{"compound": "amorphous Al2O3 between Mo(110) electrodes", "system": "Al atom (bonded to 6 O at 1.85 to 2.09 Å; 3.0 Å into the amorphous Al2O3 from the electrode's outer plane) in a stack", "method": "DFT (r2SCAN)", "remark": "one small model of the interface; the stack has a lower, rebuilt form", "Al Bader charge (ground state) [e]": 2.60, "electron gain on the core-hole atom in bands within about 1 eV of the Fermi level": 0.02}
{"compound": "amorphous Al₂O₃ surface with OH at an areal density of 7.2 nm⁻²", "system": "surface Al atom (bonded to 5 O, and to S of the adsorbate; 2.0 Å below the adsorbate-free surface's top heavy atom) beside intact adsorbed HexSH, θ = 0.45 nm⁻²", "method": "r2SCAN on r2SCAN+rVV10 geometries", "remark": "one small patch, and a learned potential made the glass; the surface is metastable, as it has a lower form", "Al Bader charge (ground state) [e]": 2.50, "Bader charge of Al with the core hole (hole charge included) [e]": 2.86}